* orthorhombic ScMoB₂ [Pmc2₁, orthorhombic]: r2SCAN Mo quadrupolar coupling constant C_Q (absolute value) 4.00 MHz, highest zero-field quadrupole resonance frequency of the Mo nuclei 1.17 MHz
* monoclinic Y₃GaS [P2₁/m, monoclinic]: r²SCAN+rVV10 S quadrupolar coupling constant C_Q (absolute value) 1.77 MHz, highest zero-field quadrupole resonance frequency of the S nuclei 0.884 MHz
* SrLaMgIn [P4mm]: r2SCAN La quadrupolar coupling constant C_Q (absolute value) 22.1 MHz, highest zero-field quadrupole resonance frequency of the La nuclei 4.73 MHz, zz component of the Mg electric-field-gradient tensor in its principal axis system 0.86 ×10²¹ V/m², EFG asymmetry (Mg) 0.00, Mg quadrupolar coupling constant C_Q (absolute value) 4.15 MHz, highest zero-field quadrupole resonance frequency of the Mg nuclei 1.25 MHz
* monoclinic RbKIn₂Cl₄ [P2/m, monoclinic]: r²SCAN+rVV10 K quadrupolar coupling constant C_Q (absolute value) 0.357 MHz, highest zero-field quadrupole resonance frequency of the K nuclei 0.189 MHz